Simulation summary

r2SCAN+rVV10 predicts that a sheet of SrGe2P2 in R-3m (1 layer) has a cleavage energy E_cl of 0.77 J/m^2.
HSE12 gives a neutral indium monovacancy (12-fold site) in trigonal Ca3In4Ge2 in P31m (27-atom host supercell) a density of states within about 0.4 eV of the Fermi energy of 0.246 states/eV per atom.